Computed values

| crystal | symmetry | theory | remark | net magnetization [μ_B/atom] |
|---|---|---|---|---|
| MgCoPdO3 | P2/m | r2SCAN+U | - | 0.00 |
| MgNi3S4 | R-3m | r2SCAN | - | 0.00 |
| Si2B2O7 | C2/m | r2SCAN | - | 0.00 |
| Fe2Ga2Te5 | Cmcm | r2SCAN+rVV10 | - | 0.00 |
| Be2ZnSe3 | P3_1 | r2SCAN+rVV10 | - | 0.00 |
| In3C2 | P2/m | r2SCAN | - | 0.00 |
| RuFeNiMgO6 | R3 | r2SCAN | - | 0.00 |
| Cu4O3 | I4_1/amd | r2SCAN+U | - | 0.00 |
| LiHfMnH6 | F-43m | r2SCAN | - | 0.00 |
| Sm2Ba3O6 | R-3c | r2SCANh | 4f moments left out | 0.00 |
| Hf5Ni7Cu5Al3 | R3m | PBEsol | - | 0.00 |
| Ca2Tl2O5 | Cmc2_1 | r2SCAN | - | 0.00 |
| Ga2BaGeTe5 | I-4 | r2SCAN | - | 0.00 |
| RuCuO5 | I4/mmm | r2SCAN+rVV10 | - | 0.00 |
| MgGeBi2 | I-42d | r2SCAN+rVV10 | - | 0.00 |
| MgGeP2 (magnesium germanium phosphide) | Pna2_1 | r2SCAN | - | 0.00 |
| ZnCr4N3 | C2/m | r2SCAN | - | 0.00 |
| TiV6CrRu8 | Pm-3m | r2SCAN | - | 0.42 |
| Ti2GeWN6 | Ibca | r2SCAN | - | 0.00 |
| SrSb2Te4 | P3_121 | r2SCAN+rVV10 | - | 0.00 |
| AlNi6Si | P4/mmm | r2SCAN | - | 0.15 |
| AgMo6C | P4/nmm | r2SCAN | - | 0.00 |
| Mg2S2O4 | P222_1 | r2SCAN+rVV10 | - | 0.00 |
| AlFeBaLi2As2P | Pmmn | r2SCAN | - | 0.00 |